Calculations on Cu4Ni3Hf2 (C2/m) with SevenNet-l3i5 (machine-learned potential) yield a compression modulus of 170 GPa.
Calculations on W2Mo3S9Se (Cm) with PET-OMat-S+D3(BJ) (machine-learned potential) yield a compression modulus of 58 GPa.
Calculations on Al2Ag3NiTi6 (I4mm) with MACE-MPA-0 (machine-learned potential) yield a compression modulus of 126 GPa.
With MACE-MPA-0 (machine-learned potential), we obtain for AlV5 (Cmmm) a compression modulus of 157 GPa.
Calculations on AsPN2F4 (Cm) with rVV10 yield a compression modulus of 17 GPa.
Calculations on In2MgSr3 (P4/mmm) with DFT-PBEsol yield a compression modulus of 27 GPa.
Calculations on Cu3VSSe3 (R3m) with PET-OMAD-S+D3(BJ) (machine-learned potential) yield a compression modulus of 47 GPa.
Calculations on Sn2Mg2Ca2Ba (R-3m) with MACE-MPA-0 (machine-learned potential) yield a compression modulus of 26 GPa.
With DFT-HSE06, we obtain for MoNb2Ta4 (Cmmm) a compression modulus of 205 GPa.
With SevenNet-0 (machine-learned potential), we obtain for Ni2Co2Pd2Si3 (Amm2) a compression modulus of 195 GPa.
Calculations on In5PAs2Sb2 (I-4m2) with PET-OMat-S (machine-learned potential) yield a compression modulus of 44 GPa.
Calculations on SnSrBa2O (P4/mmm) with AM05 yield a compression modulus of 42 GPa.
With PET-OMat-S (machine-learned potential), we obtain for Ir2Y5Sb (I4/mcm) a compression modulus of 62 GPa.
With DFT-PBEsol, we obtain for Sc2SSe2 (Immm) a compression modulus of 55 GPa.
Calculations on RuRh2Ga3 (P-3m1) with DFT-PBEsol yield a compression modulus of 220 GPa.
Calculations on Ga4V2Ca (I4/mmm) with DFT-PBEsol yield a compression modulus of 111 GPa.
Calculations on Al3BAs3P (Cm) with PET-MAD-S 1.6 (machine-learned potential) yield a compression modulus of 81 GPa.
Calculations on Al2Y6N (Fm-3m) with DFT-PBEsol yield a compression modulus of 66 GPa.
Calculations on RbMgAgTe2 (I-4m2) with DFT-PBEsol yield a compression modulus of 23 GPa.
Calculations on Ba3AlO (Pm-3m) with DFT-PBEsol yield a compression modulus of 37 GPa.
Calculations on Pb3Sc2Ge (Pm) with PET-MAD-S 1.6 (machine-learned potential) yield a compression modulus of 63 GPa.
With DFT-PBEsol, we obtain for AgPdSr (Imma) a compression modulus of 76 GPa.
Calculations on NbTi2Te6 (C2/m) with rVV10 yield a compression modulus of 32 GPa.
With PET-OMat-S+D3(BJ) (machine-learned potential), we obtain for Ga3In5Se5S3 (P3m1) a compression modulus of 29 GPa.
With MACE-MPA-0 (machine-learned potential), we obtain for CdMg5Ir8Si2 (Amm2) a compression modulus of 193 GPa.
Calculations on Hf5ScC6 (C2/m) with DFT-PBEsol yield a compression modulus of 233 GPa.
Calculations on NbTa2SiC4 (P3m1) with PET-MAD-S 1.6 (machine-learned potential) yield a compression modulus of 211 GPa.
Calculations on Sn2GeSSe5 (Cm) with rev-vdW-DF2 yield a compression modulus of 34 GPa.
Calculations on Y9Al3SO2 (P-3m1) with SevenNet-0 (machine-learned potential) yield a compression modulus of 73 GPa.
Calculations on Cu2PdAgHf2 (I4/mmm) with MACE-MPA-0 (machine-learned potential) yield a compression modulus of 134 GPa.
Calculations on FrAgSnCl2F4 (C2) with PET-MAD-S 1.6+D3(BJ) (machine-learned potential) yield a compression modulus of 23 GPa.
Calculations on Ga5SbAs2Se3 (Pmm2) with HISS yield a compression modulus of 51 GPa.